Simulation summary

According to r2SCAN, Ti2Co2Sn in R-3m has a J_s of 0.18 T and a P(E_F) of -1 %.
According to r2SCAN, Mn2AuS4 in Fd-3m has a J_s of 0.62 T and a P(E_F) of 100 %.
According to r2SCAN, Li3MnPu2S6 in C2/m has a J_s of 0.20 T and a P(E_F) of 100 %.
According to r2SCAN+U+rVV10, Cs3SrCr2Br9 in P-3m1 has a J_s of 0.19 T and a P(E_F) of 100 %.
According to r2SCAN, Gd3AmZr4O14 in R-3m has a J_s of 0.59 T.
According to r2SCAN+U, CoV2O6·4H2O in C2/c has a J_s of 0.16 T.
At the r2SCAN level, LaMnRuGe2 in I-4m2 shows a J_s of 0.35 T and a P(E_F) of 36 %.
According to r2SCAN, La4ScZn5 in P4/mmm has a J_s of 0.034 T and a P(E_F) of 5 %.